Relaxed structures from a DFT study of these cases:
- a Si dangling bond (backed by two Si and one O) with added F near the interface of HfSiO4 on Si(001)
- a Si dangling bond (backed by two Si and one O) near the interface of HfSiO4 on Si(001)

They can include metastable forms and reference structures, such as a clean host or a free molecule. Learned potentials proposed many of the starting structures, and made any amorphous part.

A periodic cell (FH4Hf19O88Si123, charge +1), relaxed in r2SCAN:
235
Lattice="10.8885 0 0 0 10.8885 0 -1.2979 0.0441 32.6726" pbc="T T T"
O 9.227 1.458 0.134
O 1.181 3.963 0.052
O 3.588 6.84 0.069
Si 0.234 5.258 0.421
Si 4.821 5.795 0.41
Si 5.604 10.262 0.406
Si 8.083 2.531 0.607
Si 7.418 8.672 0.593
Si 10.333 0.372 0.664
Si 2.264 2.914 0.723
Si 2.542 7.954 0.698
Si 6.435 1.266 1.708
Si 9.309 4.22 1.696
Si 6.439 6.9 1.775
Si 3.836 9.548 1.837
Si 3.827 4.181 1.879
Si 9.168 9.597 1.854
Si 1.026 1.439 2.018
Si 1.084 6.767 2.025
Si 5.17 2.709 3.12
Si 7.876 5.518 3.067
Si 2.454 0.021 3.197
Si 7.792 0.047 3.213
Si 10.557 2.881 3.245
Si 10.543 8.206 3.197
Si 2.492 5.481 3.342
Si 5.114 8.172 3.268
Si 3.796 1.394 4.549
Si 9.135 1.474 4.502
Si 6.535 4.117 4.468
Si 9.179 6.852 4.541
Si 1.072 9.561 4.543
Si 1.052 4.165 4.625
Si 6.488 9.556 4.606
Si 3.803 6.857 4.685
Si 10.496 0.059 5.784
Si 2.461 2.795 5.901
Si 7.844 2.801 5.924
Si 5.201 5.45 5.928
Si 10.562 5.53 5.938
Si 5.145 0.052 5.954
Si 2.4 8.221 5.984
Si 7.864 8.196 5.955
Si 0.754 1.682 7.006
Si 6.528 1.403 7.292
Si 3.824 4.109 7.306
Si 9.171 4.193 7.295
Si 1.055 6.841 7.317
Si 6.537 6.806 7.332
Si 3.862 9.502 7.33
Si 9.261 9.576 7.279
F 1.529 0.582 8.13
Si 7.885 0.02 8.636
Si 2.45 5.476 8.64
Si 5.186 2.745 8.663
Si 10.507 2.851 8.672
Si 7.871 5.49 8.732
Si 5.194 8.143 8.718
Si -0.268 8.211 8.669
Si 2.74 10.593 9.043
Si 9.239 1.351 10.012
Si 1.125 4.107 10.01
Si 6.578 9.535 10.046
Si 3.925 1.401 10.117
Si 6.529 4.075 10.076
Si 3.797 6.783 10.065
Si 9.278 6.851 10.054
Si 1.096 9.391 10.192
Si 7.879 2.675 11.424
Si 2.499 2.76 11.395
Si 5.165 5.442 11.427
Si -0.231 5.469 11.379
Si 7.915 8.177 11.44
Si -0.281 10.882 11.386
Si 5.256 10.889 11.448
Si 2.467 8.064 11.533
Si 1.125 1.361 12.65
Si 9.266 4.098 12.668
Si 3.846 4.096 12.843
Si 6.515 6.815 12.78
Si 3.861 9.528 12.758
Si 9.261 9.544 12.814
Si 6.543 1.337 12.889
Si 1.084 6.734 12.888
Si -0.211 2.741 13.941
Si 2.463 0.022 14.023
Si 7.874 5.383 14.052
Si -0.299 8.15 14.183
Si 5.197 8.218 14.177
Si 7.892 10.841 14.246
Si 5.175 2.723 14.255
Si 2.492 5.424 14.255
Si 9.352 1.435 15.319
Si 9.105 6.803 15.445
Si 1.174 9.541 15.414
Si 3.691 1.36 15.521
Si 1.066 3.998 15.452
Si 6.623 4.058 15.585
Si 3.876 6.844 15.581
Si 6.551 9.476 15.71
Si -0.103 0.168 16.628
Si -0.482 5.287 16.606
Si 5.647 5.851 16.738
Si 8.374 2.952 16.81
Si 2.754 8.509 16.845
Si 4.919 10.77 16.841
Si 2.033 2.413 16.912
Si 7.341 7.523 16.906
O 9.368 4.194 17.265
O 0.935 1.231 17.395
O 3.871 9.618 17.523
H 9.996 10.301 17.631
O 0.339 6.176 17.679
O 5.366 0.806 18.121
O 8.207 2.018 18.101
H 5.283 5.484 18.128
O 2.071 8.209 18.297
O 2.389 2.971 18.383
O 7.642 7.523 18.512
Hf 0.579 7.162 19.331
O 3.15 0.631 19.62
Si 4.782 0.99 19.617
O -0.321 0.441 19.843
O 9.907 8.557 19.782
Hf 3.192 9.412 19.929
Hf 8.833 1.71 19.969
Hf 1.515 2.089 19.999
O 9.813 5.878 20.012
O 4.154 7.726 20.09
O 5.087 2.441 20.232
O -0.115 3.254 20.151
O 7.501 0.378 20.309
O 4.331 5.04 20.251
O 1.944 6.246 20.333
O 8.32 3.631 20.441
Hf 8.241 7.281 20.386
O 1.262 9.202 20.359
Si -0.238 9.835 20.521
O 5.194 10.528 20.484
Si 9.71 4.38 20.725
Si 3.517 6.363 20.741
Si 4.24 3.614 21.011
O 2.699 3.166 21.101
O 7.593 8.981 21.285
Si 6.615 10.355 21.454
O 7.038 6.217 21.664
O 1.382 0.94 21.888
O 9.327 1.658 22.107
O 3.163 9.754 22.065
O -0.636 9.902 22.082
O 9.946 4.721 22.301
O 3.622 6.566 22.321
O 9.291 7.352 22.353
O 4.9 3.876 22.501
O 5.73 9.238 22.617
Si 2.66 0.292 22.723
O 6.907 0.568 22.661
O 3.83 1.348 22.915
Si 8.013 1.668 23.125
Si 9.655 6.025 23.23
Hf 7.342 7.997 23.21
Hf -0.19 0.396 23.322
Hf 6.547 5.033 23.334
Hf 4.13 8.182 23.339
O 7.338 3.112 23.37
O 5.732 6.961 23.916
O 2.073 7.997 24.023
O 8.243 5.898 24.063
O 1.843 10.906 24.11
Hf 4.555 2.681 24.198
O 0.042 6.176 24.186
O 8.9 0.997 24.354
O 7.831 9.143 24.667
Si 1.339 6.818 24.882
O 5.662 1.308 25.016
O -0.241 10.022 24.961
O 5.607 4.379 25.164
O 2.446 5.67 25.207
O 3.967 9.223 25.163
O 2.993 3.111 25.327
Hf 1.732 9.434 25.725
Hf 8.852 10.326 25.797
Si 2.517 4.392 26.199
O 0.959 7.677 26.204
Si 5.9 1.104 26.578
Si 4.527 9.278 26.684
O 7.436 0.685 26.912
O -1.063 1.189 26.939
O 1.053 4.29 26.918
O 5.654 8.178 27.06
O 5.048 10.74 27.089
Hf 5.701 4.429 27.202
O 1.197 10.629 27.228
O 5.623 2.501 27.306
O 3.574 4.61 27.443
O 8.968 9.179 27.405
O 3.157 9.099 27.517
O 7.616 4.735 27.723
Si 0.201 0.789 27.808
O 1.124 2.03 28.382
O 5.175 6.156 28.632
Si 5.791 7.662 28.617
Hf 8.396 1.117 28.666
Hf 0.59 4.11 28.762
O 9.56 3.23 28.874
Si 8.455 8.909 28.903
Si 8.638 4.623 28.971
O -0.93 5.636 29.042
O 7.371 7.692 29.007
O 3.523 0.855 29.055
O -0.603 0.325 29.176
O 5.242 3.823 29.532
O 7.826 10.289 29.461
Si 2.299 1.712 29.567
O 1.613 5.736 29.621
O 4.892 8.575 29.583
Hf 3.329 9.78 29.623
Hf 3.669 5.059 29.676
O 7.172 2.094 29.787
O -1.103 8.533 29.819
O 2.397 3.325 29.885
O 1.59 8.787 29.896
O 7.717 4.577 30.318
Si 6.543 3.425 30.412
Hf 0.17 7.041 30.358
O 1.557 0.697 30.605
Hf 0.183 10.124 30.721
O 3.81 10.257 31.541
O 3.971 5.407 31.574
O -0.958 6.133 31.7
O 6.098 3.226 31.948
H 6.547 8.3 31.902
O 0.403 8.453 32.04
O -1.059 10.809 32.033
H 1.675 2.252 32.312

A periodic cell (FH4Hf19O88Si123, charge +1), relaxed in r2SCAN:
235
Lattice="10.8885 0 0 0 10.8885 0 -1.2979 0.0441 32.6726" pbc="T T T"
O 1.218 3.919 0.046
O 9.265 1.414 0.126
O 3.623 6.802 0.069
Si 0.27 5.211 0.428
Si 4.854 5.753 0.404
Si 5.656 10.228 0.413
Si 8.127 2.49 0.611
Si 7.461 8.627 0.584
Si 10.38 0.338 0.661
Si 2.29 2.852 0.707
Si 2.572 7.911 0.697
Si 6.509 1.214 1.738
Si 9.354 4.166 1.715
Si 3.873 4.107 1.848
Si 6.485 6.849 1.757
Si 3.869 9.514 1.823
Si 9.233 9.541 1.827
Si 1.055 1.405 2.033
Si 1.134 6.705 2.036
Si 5.213 2.658 3.119
Si 7.912 5.47 3.067
Si 7.916 0.005 3.22
Si 5.156 8.128 3.235
Si 10.587 8.153 3.19
Si 2.489 10.869 3.195
Si 10.598 2.835 3.282
Si 2.529 5.371 3.328
Si 3.819 1.363 4.546
Si 6.584 4.056 4.468
Si 9.226 6.798 4.537
Si 1.102 9.519 4.535
Si 6.579 9.495 4.541
Si 9.244 1.404 4.585
Si 3.863 6.761 4.621
Si 1.107 4.085 4.672
Si 5.247 0.018 5.852
Si 7.886 2.746 5.941
Si 5.242 5.391 5.914
Si 10.601 5.48 5.949
Si 2.422 8.105 5.886
Si 7.902 8.144 5.937
Si 10.621 10.894 5.907
Si 2.474 2.699 5.975
Si 4.115 9.233 7.013
Si 1.021 1.408 7.313
Si 6.518 1.381 7.304
Si 3.827 4.098 7.292
Si 9.248 4.106 7.317
Si 6.617 6.713 7.304
Si 1.063 6.835 7.326
Si 9.248 9.549 7.273
F 3.256 10.166 8.222
Si 7.885 0.016 8.638
Si 2.441 5.462 8.638
Si -0.312 2.767 8.71
Si 5.154 2.75 8.666
Si 7.927 5.421 8.732
Si 5.269 8.056 8.666
Si -0.298 8.218 8.664
Si 2.121 0.329 9.044
Si 9.18 1.389 10.04
Si 1.084 4.147 10.04
Si 3.754 6.832 10.025
Si 6.52 9.565 10.015
Si 3.797 1.531 10.148
Si 6.488 4.101 10.072
Si 9.24 6.872 10.052
Si 0.942 9.544 10.164
Si 5.146 0.045 11.387
Si 7.818 2.718 11.435
Si -0.277 5.517 11.387
Si 5.116 5.495 11.412
Si 2.411 8.195 11.437
Si 7.857 8.213 11.425
Si -0.407 0.047 11.46
Si 2.449 2.877 11.478
Si 1.07 1.41 12.668
Si 9.222 4.135 12.673
Si 3.806 9.578 12.74
Si 1.05 6.833 12.835
Si 6.47 6.851 12.772
Si 9.165 9.574 12.85
Si 6.452 1.37 12.854
Si 3.812 4.19 12.884
Si 2.413 0.063 14.024
Si -0.264 2.787 13.96
Si 7.826 5.419 14.052
Si 2.439 5.525 14.247
Si -0.35 8.195 14.178
Si 5.147 8.264 14.156
Si 7.795 10.888 14.245
Si 5.126 2.77 14.257
Si 9.277 1.473 15.31
Si 1.028 4.067 15.443
Si 9.059 6.84 15.441
Si 1.118 9.585 15.416
Si 3.64 1.405 15.52
Si 6.58 4.096 15.592
Si 3.832 6.909 15.579
Si 6.485 9.514 15.712
Si -0.167 0.215 16.615
Si -0.527 5.33 16.605
Si 5.597 5.896 16.731
Si 8.331 2.99 16.82
Si 2.705 8.56 16.846
Si 4.867 10.815 16.843
Si 1.984 2.465 16.904
Si 7.298 7.562 16.904
O 9.332 4.229 17.266
O 0.866 1.295 17.361
O 3.813 9.674 17.532
H 9.945 10.355 17.633
O 0.294 6.222 17.677
O 5.333 0.843 18.121
O 8.18 2.056 18.113
H 5.225 5.532 18.12
O 2.037 8.239 18.299
O 2.351 2.993 18.384
O 7.612 7.554 18.508
Hf 0.557 7.185 19.335
O 3.128 0.66 19.634
Si 4.761 1.016 19.622
O -0.328 0.465 19.848
O 9.888 8.583 19.782
Hf 3.17 9.435 19.927
Hf 8.82 1.733 19.974
Hf 1.499 2.119 20.013
O 9.792 5.899 20.015
O 4.133 7.749 20.078
O 5.072 2.464 20.238
O -0.136 3.276 20.157
O 4.322 5.061 20.247
O 7.491 0.397 20.309
O 1.93 6.259 20.32
Hf 8.222 7.303 20.38
O 1.245 9.218 20.372
O 8.301 3.65 20.455
Si -0.253 9.858 20.525
O 5.181 10.551 20.482
Si 9.69 4.402 20.731
Si 3.502 6.384 20.729
Si 4.23 3.64 21.016
O 2.687 3.195 21.109
O 7.581 9 21.283
Si 6.603 10.373 21.451
O 7.029 6.237 21.661
O 1.374 0.964 21.901
O 9.317 1.676 22.114
O 3.152 9.773 22.066
O -0.651 9.924 22.086
O 9.935 4.743 22.305
O 3.609 6.585 22.309
O 9.281 7.373 22.354
O 4.893 3.899 22.504
O 5.718 9.254 22.614
Si 2.656 0.31 22.729
O 6.899 0.579 22.662
O 3.831 1.362 22.916
Si 8.005 1.678 23.132
Si 9.646 6.048 23.232
Hf 7.332 8.015 23.208
Hf -0.194 0.411 23.33
Hf 6.541 5.051 23.333
Hf 4.12 8.195 23.333
O 7.317 3.117 23.38
O 5.722 6.973 23.909
O 2.068 8 24.024
O 8.234 5.919 24.064
O 1.844 10.916 24.117
Hf 4.58 2.684 24.196
O 0.032 6.191 24.19
O 8.894 1.004 24.36
O 7.821 9.153 24.672
Si 1.337 6.82 24.884
O 5.678 1.303 25.016
O -0.24 10.026 24.962
O 5.618 4.392 25.168
O 2.44 5.666 25.205
O 3.965 9.215 25.168
O 3.016 3.113 25.323
Hf 1.739 9.432 25.726
Hf 8.856 10.327 25.801
Si 2.529 4.389 26.197
O 0.966 7.677 26.209
Si 5.911 1.098 26.58
Si 4.536 9.265 26.686
O 7.449 0.687 26.923
O -1.05 1.177 26.947
O 1.069 4.274 26.922
O 5.659 8.158 27.058
O 5.073 10.723 27.081
Hf 5.718 4.423 27.202
O 1.203 10.606 27.24
O 5.623 2.496 27.302
O 3.588 4.61 27.441
O 8.98 9.176 27.406
O 3.171 9.096 27.527
O 7.635 4.712 27.727
Si 0.212 0.773 27.816
O 1.147 2.01 28.378
O 5.197 6.138 28.636
Si 5.806 7.647 28.616
Hf 8.411 1.098 28.678
Hf 0.607 4.084 28.767
O 9.576 3.206 28.883
Si 8.474 8.892 28.904
O 3.569 0.843 29.036
Si 8.654 4.599 28.977
O -0.914 5.611 29.046
O 7.389 7.677 29
O -0.585 0.312 29.187
Si 2.336 1.688 29.547
O 5.258 3.802 29.541
O 7.848 10.267 29.475
O 1.628 5.705 29.63
O 4.911 8.561 29.584
Hf 3.352 9.773 29.635
Hf 3.688 5.038 29.672
O 7.183 2.073 29.793
O -1.079 8.506 29.813
O 2.42 3.297 29.881
O 1.625 8.748 29.912
O 7.732 4.556 30.323
Si 6.558 3.404 30.422
Hf 0.185 7.006 30.366
O 1.613 0.636 30.566
Hf 0.215 10.085 30.709
O 3.868 10.255 31.546
O 4.002 5.376 31.566
O -0.937 6.09 31.707
H 6.585 8.265 31.888
O 6.13 3.198 31.963
O 0.418 8.411 32.047
O -0.99 10.802 32.035
H 1.662 2.167 32.285

A periodic cell (FH4Hf19O88Si123, net moment 1 μB), relaxed in r2SCAN:
235
Lattice="10.8885 0 0 0 10.8885 0 -1.2979 0.0441 32.6726" pbc="T T T"
O 3.607 6.872 0.024
O 9.281 1.462 0.133
O 1.202 3.938 0.058
Si 4.834 5.825 0.398
Si 5.646 10.27 0.431
Si 0.267 5.238 0.451
Si 8.134 2.527 0.621
Si 7.453 8.676 0.616
Si 10.385 0.377 0.674
Si 2.297 2.901 0.733
Si 2.556 7.955 0.709
Si 6.509 1.263 1.74
Si 9.346 4.205 1.733
Si 3.855 4.213 1.85
Si 6.46 6.9 1.781
Si 3.858 9.553 1.836
Si 9.234 9.586 1.85
Si 1.071 1.43 2.046
Si 1.127 6.74 2.056
Si 5.237 2.779 3.06
Si 7.908 5.526 3.078
Si 2.502 0.014 3.228
Si 7.904 0.051 3.24
Si 10.585 8.194 3.216
Si 10.607 2.865 3.284
Si 5.123 8.169 3.269
Si 2.523 5.441 3.382
Si 3.84 1.515 4.455
Si 6.587 4.123 4.483
Si 9.253 1.441 4.595
Si 9.21 6.838 4.566
Si 1.105 9.54 4.577
Si 6.568 9.522 4.561
Si 1.1 4.107 4.696
Si 3.834 6.84 4.703
Si 5.441 0.332 5.661
Si 10.624 0.036 5.92
Si 7.933 2.826 5.929
Si 5.226 5.433 5.942
Si 2.47 2.705 5.979
Si 10.568 5.479 5.96
Si 2.348 8.115 5.98
Si 7.875 8.174 5.971
F 4.261 10.458 6.691
Si 1.089 1.346 7.342
Si 6.614 1.478 7.301
Si 3.83 4.093 7.3
Si 9.257 4.128 7.342
Si 1.014 6.792 7.345
Si 6.54 6.794 7.348
Si 9.259 9.554 7.285
Si 3.429 9.212 7.709
Si 2.437 5.447 8.646
Si 7.882 10.899 8.632
Si -0.282 2.729 8.675
Si 5.163 2.728 8.658
Si 7.881 5.442 8.721
Si -0.314 8.187 8.68
Si 5.174 8.104 8.753
Si 2.302 10.892 8.844
Si 3.814 1.374 10.036
Si 9.205 1.363 10.028
Si 1.1 4.092 10.027
Si 6.536 9.545 10.038
Si 6.494 4.07 10.07
Si 3.756 6.771 10.08
Si 9.231 6.835 10.057
Si 0.973 9.493 10.146
Si 5.173 0.019 11.393
Si 7.837 2.687 11.417
Si 2.486 2.757 11.388
Si 5.126 5.424 11.433
Si -0.262 5.473 11.372
Si 2.404 8.143 11.445
Si 7.867 8.18 11.43
Si -0.386 10.885 11.429
Si 1.086 1.361 12.636
Si 9.234 4.101 12.664
Si 3.815 9.539 12.727
Si 1.055 6.784 12.839
Si 6.475 6.813 12.77
Si 9.187 9.54 12.84
Si 6.476 1.34 12.852
Si 3.812 4.088 12.85
Si -0.243 2.744 13.932
Si 2.425 0.026 14.009
Si 7.842 5.388 14.045
Si 5.153 8.229 14.149
Si 2.454 5.456 14.217
Si -0.336 8.158 14.178
Si 7.818 10.851 14.238
Si 5.139 2.722 14.255
Si 9.304 1.437 15.3
Si 1.037 4.021 15.427
Si 9.073 6.806 15.442
Si 1.138 9.551 15.411
Si 3.651 1.359 15.515
Si 6.591 4.06 15.579
Si 3.841 6.857 15.559
Si 6.496 9.479 15.703
Si -0.143 0.183 16.615
Si -0.512 5.288 16.596
Si 5.61 5.859 16.721
Si 8.346 2.957 16.8
Si 2.722 8.513 16.832
Si 4.877 10.774 16.838
Si 1.999 2.431 16.893
Si 7.305 7.53 16.895
O 9.348 4.19 17.263
O 0.886 1.261 17.384
O 3.828 9.628 17.549
H 9.965 10.324 17.631
O 0.31 6.166 17.686
O 5.339 0.811 18.117
O 8.185 2.03 18.104
H 5.237 5.501 18.112
O 2.054 8.193 18.293
O 2.363 2.975 18.373
O 7.613 7.528 18.509
Hf 0.563 7.157 19.322
O 3.133 0.638 19.628
Si 4.765 0.994 19.613
O -0.33 0.447 19.842
O 9.895 8.559 19.777
Hf 3.176 9.409 19.89
Hf 8.821 1.717 19.958
Hf 1.498 2.092 19.982
O 9.791 5.88 20.015
O 4.136 7.726 20.099
O 5.074 2.442 20.234
O -0.134 3.257 20.15
O 7.495 0.38 20.305
O 4.314 5.042 20.254
O 1.925 6.244 20.339
O 1.253 9.211 20.348
Hf 8.225 7.287 20.371
O 8.303 3.631 20.454
Si -0.247 9.838 20.513
O 5.185 10.532 20.478
Si 9.694 4.382 20.727
Si 3.497 6.363 20.744
Si 4.224 3.614 21.01
O 2.683 3.163 21.096
O 7.583 8.984 21.28
Si 6.605 10.359 21.447
O 7.028 6.222 21.661
O 1.372 0.944 21.89
O 9.321 1.658 22.108
O 3.155 9.755 22.056
O -0.643 9.901 22.076
O 9.94 4.725 22.302
O 3.608 6.562 22.325
O 9.28 7.357 22.355
O 4.888 3.877 22.501
O 5.723 9.243 22.615
Si 2.654 0.29 22.716
O 6.9 0.569 22.657
O 3.824 1.346 22.921
Si 8.007 1.668 23.123
Si 9.646 6.03 23.229
Hf 7.332 8.002 23.204
Hf -0.195 0.394 23.315
Hf 6.538 5.038 23.326
Hf 4.116 8.189 23.326
O 7.325 3.11 23.368
O 5.723 6.964 23.907
O 2.063 7.995 24.018
O 8.234 5.896 24.062
O 1.841 10.899 24.106
Hf 4.565 2.676 24.195
O 0.031 6.179 24.189
O 8.893 0.996 24.354
O 7.828 9.14 24.669
Si 1.334 6.817 24.88
O 5.68 1.31 25.016
O -0.243 10.019 24.957
O 5.613 4.382 25.166
O 2.44 5.666 25.203
O 3.961 9.207 25.166
O 3.005 3.111 25.327
Hf 1.736 9.431 25.723
Hf 8.854 10.323 25.797
Si 2.527 4.393 26.2
O 0.962 7.674 26.205
Si 5.91 1.102 26.579
Si 4.526 9.271 26.688
O 7.444 0.681 26.923
O -1.054 1.187 26.943
O 1.069 4.286 26.928
O 5.66 8.175 27.06
O 5.056 10.735 27.075
Hf 5.716 4.427 27.203
O 1.205 10.631 27.218
O 5.629 2.498 27.306
O 3.591 4.616 27.437
O 8.985 9.177 27.405
O 3.162 9.101 27.528
O 7.634 4.725 27.724
Si 0.212 0.787 27.809
O 1.141 2.024 28.382
O 5.195 6.151 28.631
Si 5.807 7.659 28.617
Hf 8.412 1.108 28.675
Hf 0.606 4.104 28.774
O 9.576 3.22 28.879
Si 8.479 8.899 28.905
O 3.554 0.854 29.046
Si 8.655 4.614 28.975
O 7.39 7.686 28.999
O -0.913 5.625 29.052
O -0.584 0.317 29.177
O 5.258 3.817 29.542
O 7.85 10.276 29.468
Si 2.325 1.704 29.559
O 1.628 5.725 29.632
O 4.913 8.573 29.585
Hf 3.688 5.057 29.68
Hf 3.356 9.787 29.657
O 7.184 2.088 29.787
O -1.077 8.518 29.817
O 2.419 3.316 29.882
O 1.627 8.774 29.931
O 7.732 4.571 30.318
Si 6.56 3.418 30.423
Hf 0.192 7.029 30.392
O 1.596 0.67 30.587
Hf 0.205 10.112 30.725
O 3.997 5.425 31.563
O 3.866 10.278 31.555
O -0.93 6.11 31.72
H 6.564 8.306 31.918
O 6.133 3.219 31.962
O -1.011 10.84 32.026
O 0.387 8.453 32.061
H 1.696 2.236 32.313

A periodic cell (FH4Hf19O88Si123, net moment 1 μB), relaxed in r2SCAN:
235
Lattice="10.8885 0 0 0 10.8885 0 -1.2979 0.0441 32.6726" pbc="T T T"
O 3.581 6.81 0.049
O 9.237 1.431 0.117
O 1.189 3.939 0.05
Si 0.24 5.23 0.441
Si 4.818 5.77 0.419
Si 5.626 10.243 0.432
Si 8.095 2.501 0.612
Si 7.429 8.644 0.605
Si 10.347 0.354 0.666
Si 2.264 2.88 0.724
Si 2.549 7.927 0.708
Si 6.473 1.238 1.743
Si 9.314 4.183 1.712
Si 6.444 6.868 1.775
Si 3.84 9.527 1.839
Si 3.838 4.139 1.874
Si 9.195 9.568 1.85
Si 1.03 1.415 2.032
Si 1.098 6.735 2.04
Si 5.175 2.674 3.134
Si 7.875 5.484 3.08
Si 7.855 0.021 3.242
Si 10.554 8.177 3.211
Si 2.462 10.886 3.212
Si 10.568 2.855 3.272
Si 2.499 5.425 3.347
Si 5.126 8.147 3.264
Si 6.548 4.077 4.486
Si 3.796 1.379 4.564
Si 9.204 1.426 4.568
Si 9.183 6.816 4.552
Si 1.075 9.527 4.561
Si 6.513 9.53 4.587
Si 1.072 4.116 4.655
Si 3.818 6.811 4.663
Si 10.571 0.027 5.899
Si 5.204 5.424 5.941
Si 10.565 5.489 5.949
Si 5.151 10.874 5.942
Si 2.401 2.718 5.97
Si 7.867 2.76 5.952
Si 2.411 8.159 5.965
Si 7.857 8.164 5.954
Si 0.982 1.373 7.308
Si 6.513 1.384 7.295
Si 3.808 4.096 7.294
Si 9.223 4.122 7.319
Si 1.035 6.833 7.314
Si 6.534 6.788 7.332
Si 3.803 9.469 7.312
Si 9.241 9.54 7.274
F 3.649 1.232 7.467
Si 7.883 0.016 8.642
Si 2.55 0.134 8.6
Si 2.438 5.473 8.641
Si -0.325 2.748 8.695
Si 5.171 2.753 8.703
Si 7.902 5.473 8.728
Si 5.158 8.142 8.701
Si -0.267 8.235 8.683
Si 9.205 1.366 10.037
Si 1.104 4.107 10.015
Si 9.268 6.871 10.034
Si 1.136 9.601 9.988
Si 6.531 9.55 10.027
Si 3.844 1.418 10.121
Si 6.521 4.108 10.063
Si 3.764 6.811 10.054
Si 5.197 0.031 11.432
Si 7.848 2.707 11.435
Si 2.485 2.797 11.431
Si -0.247 5.495 11.373
Si 5.144 5.472 11.425
Si 2.408 8.193 11.419
Si 7.889 8.198 11.424
Si -0.296 10.883 11.364
Si 1.093 1.376 12.638
Si 9.252 4.122 12.662
Si 3.828 9.548 12.732
Si 1.079 6.818 12.819
Si 6.493 6.843 12.768
Si 9.24 9.567 12.795
Si 6.501 1.358 12.869
Si 3.831 4.135 12.85
Si -0.232 2.761 13.948
Si 2.44 0.046 14.021
Si 7.857 5.407 14.052
Si 2.47 5.493 14.224
Si -0.318 8.179 14.17
Si 5.167 8.246 14.164
Si 7.863 10.866 14.229
Si 5.154 2.748 14.26
Si 9.323 1.451 15.312
Si 1.061 4.041 15.426
Si 9.091 6.83 15.436
Si 1.151 9.568 15.413
Si 3.668 1.385 15.517
Si 6.606 4.081 15.583
Si 3.859 6.875 15.574
Si 6.527 9.5 15.695
Si -0.125 0.199 16.627
Si -0.495 5.308 16.597
Si 5.628 5.875 16.735
Si 8.36 2.972 16.811
Si 2.737 8.534 16.841
Si 4.898 10.795 16.84
Si 2.015 2.451 16.907
Si 7.325 7.547 16.901
O 9.366 4.207 17.26
O 0.905 1.277 17.391
O 3.849 9.647 17.538
H 9.984 10.339 17.643
O 0.322 6.192 17.681
O 5.356 0.826 18.123
O 8.199 2.047 18.113
H 5.265 5.515 18.127
O 2.068 8.219 18.3
O 2.377 2.992 18.386
O 7.629 7.542 18.513
Hf 0.574 7.174 19.328
O 3.144 0.648 19.628
Si 4.776 1.004 19.619
O -0.32 0.456 19.848
O 9.905 8.57 19.783
Hf 3.188 9.422 19.912
Hf 8.831 1.725 19.971
Hf 1.509 2.102 19.995
O 9.806 5.89 20.015
O 4.147 7.736 20.099
O 5.083 2.452 20.24
O -0.122 3.266 20.154
O 7.501 0.389 20.308
O 4.325 5.049 20.257
O 1.937 6.255 20.333
Hf 8.234 7.293 20.381
O 1.261 9.218 20.359
O 8.314 3.643 20.453
Si -0.239 9.848 20.522
O 5.193 10.54 20.482
Si 9.705 4.392 20.729
Si 3.509 6.372 20.744
Si 4.234 3.623 21.018
O 2.693 3.175 21.105
O 7.593 8.992 21.283
Si 6.614 10.365 21.452
O 7.036 6.228 21.664
O 1.381 0.952 21.895
O 9.328 1.667 22.112
O 3.163 9.765 22.062
O -0.637 9.91 22.082
O 9.947 4.733 22.304
O 3.615 6.57 22.324
O 9.288 7.363 22.356
O 4.897 3.884 22.508
O 5.729 9.248 22.614
Si 2.662 0.301 22.725
O 6.909 0.575 22.66
O 3.832 1.357 22.92
Si 8.015 1.674 23.13
Si 9.652 6.037 23.231
Hf 7.339 8.007 23.208
Hf -0.187 0.4 23.328
Hf 6.543 5.042 23.339
Hf 4.125 8.193 23.332
O 7.335 3.117 23.375
O 5.729 6.969 23.91
O 2.075 7.997 24.024
O 8.241 5.906 24.064
O 1.848 10.907 24.113
Hf 4.568 2.683 24.207
O 0.037 6.186 24.189
O 8.902 1.001 24.357
O 7.832 9.15 24.667
Si 1.339 6.82 24.884
O 5.673 1.301 25.015
O -0.238 10.022 24.959
O 5.613 4.384 25.168
O 2.439 5.664 25.206
O 3.975 9.216 25.161
O 3 3.111 25.328
Hf 1.747 9.431 25.733
Hf 8.86 10.326 25.804
Si 2.519 4.39 26.204
O 0.963 7.677 26.206
Si 5.908 1.097 26.579
Si 4.532 9.266 26.687
O 7.446 0.689 26.918
O -1.054 1.179 26.945
O 1.059 4.281 26.926
O 5.656 8.16 27.056
O 5.067 10.725 27.084
Hf 5.706 4.423 27.217
O 1.204 10.627 27.222
O 5.611 2.494 27.296
O 3.58 4.612 27.44
O 8.978 9.171 27.404
O 3.159 9.098 27.513
O 7.625 4.714 27.73
Si 0.209 0.78 27.816
O 1.136 2.02 28.385
O 5.185 6.147 28.638
Si 5.801 7.652 28.617
Hf 8.408 1.102 28.679
Hf 0.597 4.097 28.775
O 9.567 3.206 28.884
Si 8.472 8.892 28.905
O 3.549 0.852 29.044
Si 8.646 4.601 28.981
O -0.924 5.611 29.049
O 7.384 7.679 28.996
O -0.589 0.308 29.18
O 5.25 3.813 29.526
O 7.84 10.27 29.464
Si 2.319 1.699 29.562
O 1.618 5.718 29.629
O 4.906 8.574 29.575
Hf 3.674 5.05 29.69
Hf 3.347 9.785 29.658
O 7.166 2.078 29.773
O -1.085 8.511 29.815
O 2.41 3.311 29.885
O 1.619 8.771 29.914
O 7.72 4.554 30.323
Si 6.543 3.404 30.419
Hf 0.18 7.02 30.392
O 1.59 0.661 30.585
Hf 0.2 10.101 30.731
O 3.978 5.388 31.575
O 3.847 10.259 31.552
O -0.953 6.103 31.708
O 6.099 3.193 31.948
H 6.549 8.284 31.907
O 0.4 8.431 32.046
O -1.036 10.811 32.024
H 1.654 2.216 32.298
